[HSE06] SrNd2O4 (Pnma) (remark: 4f levels left out): computed Eg^dir = 4.76 eV, computed band gap including spin-orbit coupling = 4.73 eV
[r²SCAN] SrMg6Si2 (C2/m): bulk modulus K = 42 GPa
[r²SCAN] Mg2Zn11 (Pm-3), (211) surface: E_surf = 0.97 J/m2
[r²SCAN] PaZnGe2 (P4/mmm): cell volume per atom = 19.2 Å³/atom
[r2SCAN+rVV10] NiAs-type IrSb: cell volume per atom = 19.4 Å³/atom
[r²SCAN] CsIn3O5(101) (Pnma): ΔE_ads(H2O) at a metal/metalloid cation site = -1.19 eV, ΔE_ads(CO) at a metal/metalloid cation site = -0.26 eV, ΔΔE_ads(CO − H2O) at a metal/metalloid ion site = 0.93 eV
[DD-r2SCANH] β-dicalcium silicate: DD-r2SCANH minimum direct gap minus fundamental gap = 0.00 eV
[r²SCAN] takedaite (calcium orthoborate), (0001)-oriented surface: E_surf = 0.68 J/m2
[HSE06] praseodymium stannate (Pr2Sn2O7) (Fd-3m) (remark: 4f levels left out): computed Eg^dir = 4.38 eV
[r²SCAN] ScAsSe (Pnma): r2SCAN-calculated ε_inf = 18.96
[r²SCAN] LuY15Ge16O56 (R-3m): ΔEf = -2.85 eV atom⁻¹
[r²SCAN] YNi9Zn2(001) (P4/mbm) (remark: on the Ni side of (001), next to Ni): E_ads(dissociated H2S, adjacent fragments, r2SCAN) = -1.73 eV
[r²SCAN] WC-type hafnium monosulfide(0001): E_surf = 1.77 J/m2
[r²SCAN] MnBe2Si (I-4m2): ΔEf = -0.24 eV atom⁻¹
[r²SCAN] NiRh4Ge2 (Pnma): cell volume per atom = 13.4 Å³/atom
[r²SCAN] GaAl3N4 (Pm): ΔEf = -1.38 eV atom⁻¹